HISS predicts that SnNi3N (space group Pm-3m) (-3% biaxial strain in the (111) plane) has a mean atomic volume of 11 Å3/atom.
SevenNet-0 (machine-learned potential) predicts that strontium hexafluorogermanate (SrGeF6) (space group Fm-3m) has a Voigt–Reuss–Hill shear modulus of 20.03 GPa, a VRH-averaged elastic modulus E of 53.14 GPa, an elastic stiffness c11 of 129.7 GPa, an elastic stiffness c12 of 11.82 GPa, an elastic stiffness c44 of 7.73 GPa and a Poisson's ratio from the Hill-averaged bulk and shear moduli of 0.327.
hybrid DFT (HSE06) gives ZnMg5O6 (space group P4/mmm) (at 6 GPa) a calculated Eg^dir of 5.845 eV.
PET-OMAD-S (machine-learned potential) gives Rb4CsI2Cl3 (space group Immm) a formation energy of -1.8 eV atom⁻¹.
DFT-PBEsol gives Zr2TaRu6In3 (space group Cmmm) a formation energy of -0.3 eV atom⁻¹.
PET-OMat-S (machine-learned potential) predicts that V3Ir5 (space group Amm2) has a bulk modulus B0 of 281 GPa.
DFT (r2SCAN) predicts that Li2RbCs3P2 (space group Pm) (-3% uniaxial strain along [100]) has a lowest zone-centre optic mode frequency (negative when imaginary) of 37.37 cm^-1, an average electronic part of the relative permittivity of 5.450 and a polarization-averaged long-wavelength refractive index of 2.334.
DFT-PBEsol gives Ga2BP3 (space group P3m1) (remark: doubtful) an average electronic part of the relative permittivity of 10.73 and a polarization-averaged long-wavelength refractive index of 3.275.
HISS predicts that ZnAgAsO4 (space group I-4) (+0.75% biaxial strain in the (001) plane) has a calculated Eg^dir of 4.381 eV.
PET-OMat-S (machine-learned potential) gives Cd5STe4 (space group R3m) a mean atomic volume of 34 Å3/atom.
r2SCAN+D3(BJ)-ATM gives TiLi2MgSe4 (space group I-4) an electron effective mass of 2.01 m0.
DFT (r2SCAN) gives CaBa4O5 (space group I4/m) (remark: doubtful) an electron effective mass of 0.56 m0.